crystal	system	functional	remark	result
Si–O bond cleavage in Si(OH)3-OH via acid hydrolysis with H3O⁺ in water	no added explicit waters, c(etchant) = 1 mol dm⁻³, via an associative pathway	DLPNO-CCSD(T)/CBS//B3LYP-D4 plus ωB97M-V/SMD solvation	this method missed its lab check; with so few waters the barrier may be far off	free energy of activation ΔG_act (25 °C, max. rise from reactants or any prior minimum) 48.2 kJ/mol; log₁₀(k_TST/s⁻¹) per bond (25 °C, [etchant] = 1 M) 4.4
H_i in the interface region of Al2O3 on In-terminated InP(001)	1.7 Å into the InP from interface 2, the lower cation-terminated (001) face of InP against Al2O3, bonded to 1 P at charge +1, bonded to 1 P at charge -1, Fermi level at the VBM of InP, against H2 molecules	r2SCAN meta-GGA	one site in one model; not checked against measurements	formation energy for a defect charge of +1 -0.33 eV; formation energy for a defect charge of 0 0.87 eV